Computed values

[r²SCAN+U] Ba3 Mn2 Mo1 O9 in P-3m1: Mo–O nearest-neighbor distance = 1.93 Å, Mn–O nearest-neighbor distance = 1.97 Å, Ba–O nearest-neighbor distance = 2.81 Å
[r²SCAN] Mg2RhP in Amm2: Rh–P nearest-neighbor distance = 2.26 Å, Mg–P nearest-neighbor distance = 2.67 Å
[r²SCAN+rVV10] Ho1 Li2 Sm1 Te4 in P2/m: Li–Te nearest-neighbor distance = 3.01 Å, Ho–Te nearest-neighbor distance = 3.06 Å, Sm–Te nearest-neighbor distance = 3.11 Å
[r²SCAN+rVV10] Cs2CuSbBr6 in Fm-3m: Cu–Br nearest-neighbor distance = 2.62 Å, Sb–Br nearest-neighbor distance = 2.81 Å, Cs–Br nearest-neighbor distance = 3.84 Å
[r²SCAN] Ce1 Pd2 Sn4 Sr1 in Amm2: Pd–Sn nearest-neighbor distance = 2.58 Å, Ce–Pd nearest-neighbor distance = 3.46 Å, Sr–Sn nearest-neighbor distance = 3.49 Å
[r²SCAN+rVV10] Cs2 K1 Sb1 in P6_3/mmc: K–Sb nearest-neighbor distance = 3.57 Å, distance between nearest cesium atoms = 3.93 Å
[r²SCAN] Mo1 O5 Pb1 Rb1 in C2/c: Mo–O nearest-neighbor distance = 1.77 Å, Pb–O nearest-neighbor distance = 2.11 Å, Rb–O nearest-neighbor distance = 2.84 Å
[r²SCAN] Au1 Ir1 Zr2 in P4/mmm: Zr–Ir nearest-neighbor distance = 2.84 Å, Zr–Au nearest-neighbor distance = 3.01 Å
[r²SCAN] Ce2 Pb1 Pt2 in P4/mbm: distance between nearest platinum atoms = 2.84 Å, Ce–Pt nearest-neighbor distance = 2.94 Å, Pt–Pb nearest-neighbor distance = 3.15 Å
[r²SCAN] Cu2 Lu1 O2 Se2 Tm1 in P4mm: Lu–O nearest-neighbor distance = 2.19 Å, Tm–O nearest-neighbor distance = 2.19 Å, Cu–Se nearest-neighbor distance = 2.50 Å
[r²SCAN] Bi1 Cu1 Pd2 in Fm-3m: Pd–Bi nearest-neighbor distance = 2.80 Å, Pd–Cu nearest-neighbor distance = 2.80 Å
[r²SCAN] Al2 C1 Cu1 Ta3 in Fd-3m: Ta–C nearest-neighbor distance = 2.17 Å, Cu–Al nearest-neighbor distance = 2.52 Å
[r²SCAN] In3 La6 Rh1 in Pnnm: La–Rh nearest-neighbor distance = 2.72 Å, La–In nearest-neighbor distance = 3.12 Å
[r²SCAN+rVV10] Au1 In1 Te4 in C2/m: Au–Te nearest-neighbor distance = 2.65 Å, In–Te nearest-neighbor distance = 2.94 Å
[r²SCAN+rVV10] Ag1 Cl6 Fr2 Ga1 in Fm-3m: Ga–Cl nearest-neighbor distance = 2.40 Å, Ag–Cl nearest-neighbor distance = 2.73 Å, Fr–Cl nearest-neighbor distance = 3.63 Å
[r²SCAN] Fr3 H6 Mn1 in Fm-3m: Mn–H nearest-neighbor distance = 1.76 Å, Fr–H nearest-neighbor distance = 2.97 Å
[r²SCAN] Al5 Ca1 Zn7 in Imm2: distance between nearest zinc atoms = 2.57 Å, Zn–Al nearest-neighbor distance = 2.59 Å, distance between nearest aluminum atoms = 2.66 Å, Ca–Zn nearest-neighbor distance = 3.05 Å
[r²SCAN] Nb2P in Pmma: Nb–P nearest-neighbor distance = 2.46 Å
[r²SCAN] Ba6PdAu in P-31c: Ba–Pd nearest-neighbor distance = 3.19 Å, Ba–Au nearest-neighbor distance = 3.29 Å
[r²SCAN+rVV10] As1 Br1 Ca1 Mg1 in R-3m: Mg–As nearest-neighbor distance = 2.62 Å, Ca–Br nearest-neighbor distance = 2.91 Å
[r²SCAN] RhPdPtSn in Pmmm: Pd–Pt nearest-neighbor distance = 2.79 Å, Rh–Sn nearest-neighbor distance = 2.79 Å
[r²SCAN] Cs2 O4 Pu1 in I4/mmm: Pu–O nearest-neighbor distance = 1.87 Å, Cs–O nearest-neighbor distance = 3.13 Å
[r²SCAN+rVV10] S3 Se1 Ta2 in P-6m2: Ta–S nearest-neighbor distance = 2.48 Å, Ta–Se nearest-neighbor distance = 2.58 Å
[r²SCAN] Ni1 Sn1 in P6_3/mmc: distance between nearest nickel atoms = 2.52 Å, Ni–Sn nearest-neighbor distance = 2.60 Å